Simulation summary

| compound | system | functional | remark | result |
|---|---|---|---|---|
| L12 Al3Sc(111) / Si-terminated fluorite CoSi2(111) junction | stacking from bottom to top, 3:7 coincidence cell, strain ≤ 0.3%, close-packed rows rotated by 11° from one crystal to the next | LAK + Landauer transport | the same calculation in r2SCAN missed its lab check on sharp joins of pure metals; an idealized interface | AR 2.04 fΩ m²; mean electron reflection coefficient for incidence from the bottom Al3Sc layer 48.4 %; ⟨R⟩ from the top CoSi2 side 65.5 %; Landauer G/A 0.2797 ×10¹⁵ S/m² |
| the reaction CH3C(O)CH2O* + O* → CH2C(O)CH2O* + OH* on Cu(111) | - | harmonic transition-state theory on RPBE//rev-vdW-DF2 | - | common logarithm of the rate constant of the forward reaction in s⁻¹ per site, at 200 °C and unit coverages 6.7; common logarithm of the rate constant of the forward reaction in s⁻¹ per site, at 300 °C and unit coverages 7.5; common logarithm of the rate constant of the forward reaction in s⁻¹ per site, at 400 °C and unit coverages 8.1; log10 of the site-normalized backward rate constant in s⁻¹ at unit coverages, 300 °C 11.6 |
| isolated neutral V–Pt atom pair | most stable electronic state found, E = 0 for the dissociated atoms | scalar-relativistic PBE0 | not checked against measurements | energy relative to the separated atoms at R = 0.3 Å 9974.5 eV; energy relative to the separated atoms at R = 0.35 Å 6655.6 eV; energy relative to the separated atoms at R = 0.4 Å 4540.4 eV; energy relative to the separated atoms at R = 0.45 Å 3182.8 eV; energy relative to the separated atoms at R = 0.5 Å 2295.8 eV; energy relative to the separated atoms at R = 0.6 Å 1262.8 eV |
| amorphous In-Ga oxide (In:Ga = 1:2) | O atom (bonded to 2 In and 2 Ga; 3.79 Å from the defect) at interstitial H (charge -1; as a hydroxyl; nearest metals In at 2.6 Å, In at 2.7 Å, Ga at 2.9 Å, Ga at 3.0 Å and Ga at 3.2 Å) | r²SCAN | not checked against measurements; a learned potential made the glass; metals trap two of the electrons, and in HSE06 such forms are almost never as stable as charge +1; includes a lasting rearrangement of the glass; without the cell's charged background, about 0.2 eV higher per unit of positive charge; with the core hole its sign may differ | initial-state O 1s core-level binding energy shift relative to the O average in the defect-free film 0.61 eV; O 1s BE shift (initial state only, same atom, defective minus pristine) -0.04 eV |
| reaction CH3CH* + O* → CH3C* + OH* on the Mo(110) surface | - | harmonic transition-state theory on RPBE//rev-vdW-DF2 | - | common logarithm of the rate constant of the forward reaction in s⁻¹ per site, at 200 °C and unit coverages 2.0; common logarithm of the rate constant of the forward reaction in s⁻¹ per site, at 300 °C and unit coverages 3.9; common logarithm of the rate constant of the forward reaction in s⁻¹ per site, at 400 °C and unit coverages 5.3; log10 of the site-normalized backward rate constant in s⁻¹ at unit coverages, 300 °C 5.6 |
| non-crystalline TiO2 with 4.1 surface OH groups per square nanometer | reaction O-H* + Ru(tmm)(CO)3 → O-Ru(CO)3(tmm·H)* (Ru(tmm)(CO)3 = tricarbonyl(trimethylenemethane)ruthenium) at a full inhibitor layer of acetic acid (bound by AcOH + OH* → C2H3O2* + H2O; 4.1 per nm²), less one molecule per cell,, supercell area 1.46 nm², p_gas = 10 Pa | transition-state theory on optB88-vdW//r2SCAN+rVV10 | not checked against measurements; one patch of a glass that a learned potential made; with estimated vibrations | Arrhenius activation energy of the reaction from the adsorbed state at 250 °C 1.00 eV; lg(k/s⁻¹) for the reaction starting from the adsorbed state, 250 °C 2.7; base-10 logarithm of the reverse rate coefficient in s⁻¹ at 250 °C 1.1; base-10 logarithm of the per-site forward rate in s⁻¹ at 250 °C, assuming no reverse reaction -2.3 |
| Re(0001) with 1.0 Cl per nm² on its terrace | etch step *Re + *Cl → ReCl(g) (the Re is an adatom, and takes Cl from the terrace), 1.05 nm² cell | r2SCAN+rVV10 | the open-shell product is less sure | ZPE correction to ΔEr to the separated products -0.04 eV |
| gas-phase dissociation AlMePh → AlPh + CH3 | - | ωB97M-V//ωB97X-D3(BJ) | not checked against measurements | bond cleavage energy at 0 K 1.77 eV |
| hydroxylated α-cristobalite SiO2(101) (single silanols, 4.9 OH/nm²) | C atom (in a molecule with no bond to the surface; bonded to 2 H and 2 C; one of 2 alike) of intact adsorbed BuNH2, θ = 0.61 nm⁻² | PBEsol ΔSCF on r2SCAN+rVV10 geometries | its lab check passed, but had no case like this | C 1s BE (vs. E_vac of the adsorbate-free surface, one-point calibration to experiment) 290.24 eV |
| pristine GaN (10-10) facet | surface Ga atom (bonded to 3 N, and to Cl of the adsorbate; 0.1 Å below the adsorbate-free surface's top heavy atom; one of 2 alike) beside the adsorbed product of the step MoO2Cl2 → MoO2Cl* + Cl*, θ = 1.01 nm⁻² | r2SCAN ΔSCF on r2SCAN+rVV10 geometries | its lab check passed, but had no case like this; the product may have lower forms | Ga 2p3/2 core-level shift with respect to the substrate line 0.29 eV; ΔBE_initial(Ga 2p3/2) vs. substrate peak 0.19 eV; final-state term of ΔEB(Ga 2p3/2) relative to the substrate peak 0.10 eV |
| O vacancy near the interface of HfO2 on SiO2 on Si(110) | 0.9 Å into the amorphous HfO2 from interface 2, the first interface of SiO2 with HfO2, at a site bonded to 3 Hf, Fermi level at the VBM of Si, against O2 molecules | r²SCAN | one site in one model; not checked against measurements | formation energy for a defect charge of +1 6.20 eV; formation energy for a defect charge of 0 6.64 eV |
| Er-doped, O-deficient tetragonal ZrO2 (P42/nmc) with Er on 12.5% of cation sites and compensating vacancies on 3.12% of O sites | zero pressure, one Zr28Er4O62 SQS | r2SCAN+rVV10 | - | density (ρ) 6.473 g/cm³; effective polar-mode frequency 244 1/cm |